Simulation summary

At the r²SCAN+rVV10 level, Cs2InAlF6 (space group Fm-3m) shows a density of 4.85 g cm⁻³, an energy above the convex hull of competing phases of 35 meV per atom and a cohesive energy per atom of 4.53 eV per atom. At the r2SCAN level, Ac2NPo (space group No. 129) shows a density of 9.15 g cm⁻³, a cohesive energy per atom of 4.93 eV per atom and a N(EF) of 0.493 per eV per atom. At the r²SCAN+U level, CrSb2O6 (space group No. 147) shows a density of 6.20 g cm⁻³ and an energy above the convex hull of competing phases of 98 meV per atom. According to r2SCAN, Hf4Ta4GeSi8As3SeS3 (space group No. 99) has a density of 8.93 g cm⁻³, an energy above the convex hull of competing phases of 26 meV per atom and a N(EF) of 0.21 per eV per atom.